{"formula": "Mo(110), with half a layer of O in threefold hollows (2×1)", "case": "recoil ejection of Mo from the surface, kick along the outward normal to the Mo atom, which has 10 Mo-Mo and 1 Mo-O bonds to the surface and lies 1.20 Å below the highest atom, 1.12 nm² cell at 0 K, one trajectory after a recoil of 9.246 eV", "xc": "r2SCAN molecular dynamics", "maximum restoring force on the Mo atom [eV/Å]": 4.17, "outward z-displacement of Mo at max. force [Å]": 0.58, "exit angle relative to the surface normal as the molybdenum breaks free [deg]": 44, "E∥ of Mo as it clears the surface [eV]": 0.34, "lattice kinetic energy as the departing Mo atom clears the slab [eV]": 0.89, "maximum atomic displacement in the slab as the Mo atom clears the surface [Å]": 0.47}